Calculated properties

According to r2SCAN, Pd2B (Pnnm) has a work of adhesion to MgO(001) by r2SCAN of 0.65 J/m².
At the r2SCAN level, cubic YSn3 shows a work of adhesion to MgO(001) by r2SCAN of 0.35 J/m² and a wetting ratio with MgO(001) by r2SCAN of 0.29.
At the r2SCAN level, zinc-blende GaBi (F-43m) shows a work of adhesion to MgO(001) by r2SCAN of 0.10 J/m².
According to r2SCAN, Y3Co (Pnma) has a work of adhesion to MgO(001) by r2SCAN of 0.66 J/m², an energy of the interface with MgO(001) by r2SCAN of 1.44 J/m² and a wetting ratio with MgO(001) by r2SCAN of 0.33.
According to r2SCAN, Sc4GaTe3 (P2/c) (partner: MgO(001)) has a work of adhesion to MgO(001) by r2SCAN of 0.44 J/m², a wetting ratio with MgO(001) by r2SCAN of 0.39 and an energy of the interface with MgO(001) by r2SCAN of 1.21 J/m².
According to r2SCAN, LiCu3 (I4/mmm) (partner: MgO(001), face: (1 0 0)) has a work of adhesion to MgO(001) by r2SCAN of 0.45 J/m², a wetting ratio with MgO(001) by r2SCAN of 0.17 and an energy of the interface with MgO(001) by r2SCAN of 1.93 J/m².
At the r2SCAN level, Cu13Ag7 (P1) shows a work of adhesion to MgO(001) by r2SCAN of 0.46 J/m² and a wetting ratio with MgO(001) by r2SCAN of 0.18.
At the r2SCAN level, NaCl-type YBi shows a work of adhesion to MgO(001) by r2SCAN of 0.32 J/m².
At the r2SCAN level, MoCoB (Pnma) shows a work of adhesion to MgO(001) by r2SCAN of 1.17 J/m², an energy of the interface with MgO(001) by r2SCAN of 3.72 J/m² and a wetting ratio with MgO(001) by r2SCAN of 0.15.
According to r2SCAN, Li3Au3Sn2 (R3m) has a work of adhesion to MgO(001) by r2SCAN of 0.26 J/m² and a wetting ratio with MgO(001) by r2SCAN of 0.25.
At the r2SCAN level, Fe2Ni3 (C2/m) shows a work of adhesion to MgO(001) by r2SCAN of 0.70 J/m², an energy of the interface with MgO(001) by r2SCAN of 2.54 J/m² and a wetting ratio with MgO(001) by r2SCAN of 0.16.
According to r2SCAN, Mn5Si3-type Y5Si3 has a work of adhesion to MgO(001) by r2SCAN of 0.38 J/m², an energy of the interface with MgO(001) by r2SCAN of 1.90 J/m² and a wetting ratio with MgO(001) by r2SCAN of 0.16.